Simulation summary

Q: What does HSE06 give for Fe on Ga's site next to Zn on Ga's site in beta-Ga2O3 in C2/m (in its lowest form at each charge) (remark: the supercell may bias an open shell's anisotropy; not checked against measurements)?
A: The dE_f/dε_∥ ((001) biaxial strain, tension positive, charge state -1, E_F = E_VBM) is -77 meV/% and the dE_f/dε (uniaxial stress ∥ [100], tensile ε > 0, q = -1, E_F = E_VBM) is -20 meV/%.

Q: What does DD-r2SCAN give for a complex of yttrium substituting for zirconium and chlorine substituting for oxygen in monoclinic zirconium oxide in P2_1/c, No. 14 (in its lowest form at each charge) (remark: the supercell may bias an open shell's anisotropy; unreliable, as a carrier is only weakly bound; not checked against measurements)?
A: The dE_f/dε_∥ ((001) biaxial strain, tension positive, charge state -1, E_F = E_VBM) is -382 meV/% and the dE_f/dε (uniaxial stress ∥ [100], tensile ε > 0, q = -1, E_F = E_VBM) is -87 meV/%.

Task: estimate the r2SCAN result for a complex of the oxygen vacancy and strontium substituting for hafnium in polar orthorhombic hafnium dioxide in Pca2_1, No. 29 (in its lowest form at each charge) (remark: the supercell may bias an open shell's anisotropy; not checked against measurements).
Answer: dE_f/dε_∥ ((001) biaxial strain, tension positive, charge state -1, E_F = E_VBM) -145 meV/% and dE_f/dε (uniaxial stress ∥ [100], tensile ε > 0, q = -1, E_F = E_VBM) -35 meV/%

Q: What does HSE06 give for B on Si's site next to N on O's site in Si2N2O in Cmc21 (in its lowest form at each charge) (remark: the supercell may bias an open shell's anisotropy; not checked against measurements)?
A: The slope of the defect formation energy versus biaxial strain in the (001) plane (tensile positive) for charge state 0 is 82 meV/% and the strain coefficient of the formation energy for uniaxial stress along [100], tension positive, charge state q = 0 is 31 meV/%.

Task: estimate the HSE06 result for a complex of tungsten substituting for hafnium and strontium substituting for hafnium in HfZrO4 (hafnium zirconate) in Pc, No. 7 (an ordered alloy, in its lowest form at each charge) (remark: the supercell may bias an open shell's anisotropy; not checked against measurements).
Answer: dE_f/dε_∥ ((001) biaxial strain, tension positive, charge state -2, E_F = E_VBM) -200 meV/% and dE_f/dε (uniaxial stress ∥ [100], tensile ε > 0, q = -2, E_F = E_VBM) -15 meV/%

Q: What does HSE06 give for a complex of an interstitial copper atom and zirconium substituting for silicon in α-quartz silicon dioxide (in its lowest form at each charge) (remark: the supercell may bias an open shell's anisotropy; not checked against measurements)?
A: The dE_f/dε_∥ ((001) biaxial strain, tension positive, charge state +2, E_F = E_VBM) is -87 meV/%, the strain sensitivity of the defect formation energy under [100] uniaxial tensile stress, signed minimum over orientations (q = +2, Fermi level at VBM) is -114 meV/% and the maximum strain derivative of the defect formation energy over orientations, uniaxial tension along [100], charge state +2, Fermi level at the VBM is 23 meV/%.

Task: estimate the r2SCAN result for a complex of the lanthanum vacancy and nitrogen substituting for oxygen in rhombohedral perovskite lanthanum aluminum oxide (in its lowest form at each charge) (remark: rough, as the host's stress is far from linear; the supercell may bias an open shell's anisotropy; not checked against measurements).
Answer: dE_f/dε_∥ ((001) biaxial strain, tension positive, charge state +1, E_F = E_VBM) -36 meV/%, strain sensitivity of the defect formation energy under [100] uniaxial tensile stress, signed minimum over orientations (q = +1, Fermi level at VBM) -86 meV/% and maximum strain derivative of the defect formation energy over orientations, uniaxial tension along [100], charge state +1, Fermi level at the VBM 33 meV/%

Task: estimate the HSE06 result for osmium substituting for aluminum in α-aluminium oxide (in its lowest form at each charge) (remark: the supercell may bias an open shell's anisotropy; not checked against measurements).
Answer: slope of the defect formation energy versus biaxial strain in the (001) plane (tensile positive) for charge state 0 -188 meV/% and strain coefficient of the formation energy for uniaxial stress along [100], tension positive, charge state q = 0 -66 meV/%